First-principles data

reaction MoO* → Mo* + O* on Mo(110) precovered with 10.7 O per nm², A = 1.12 nm² | rev-vdW-DF2 (remark: the layer has a lower arrangement that the search missed; the saddle has no imaginary mode on a rigid slab; the layer rearranges into a higher form than its reference, and a lower one may exist) | dTS(Mo-O), breaking bond 2.82 Å | Bader charge on the adsorbate in the transition state (net) -0.82 e | ΔE_ZPE‡ for the forward reaction -0.02 eV
*MoO(OH)Cl₂ → *MoOCl₂ + *OH on β-Mo₂N(001) (Mo/N-terminated) | rev-vdW-DF2 | dTS(Mo-O), breaking bond 3.17 Å | rigid-slab imaginary frequency at the first-order saddle point, given as a positive number 149 cm⁻¹ | Bader charge on the adsorbate in the transition state (net) -1.52 e | ΔE_ZPE‡ for the forward reaction -0.05 eV
MoO₂I₂* dissociation to MoOI₂* + O* over the hexagonal MoSi₂(101̄1) surface with Si termination | rev-vdW-DF2 (remark: it probably has a faster way to split) | dTS(Mo-O), breaking bond 3.16 Å | rigid-slab imaginary frequency at the first-order saddle point, given as a positive number 127 cm⁻¹ | Bader charge on the adsorbate in the transition state (net) -2.42 e | ΔE_ZPE‡ for the forward reaction -0.02 eV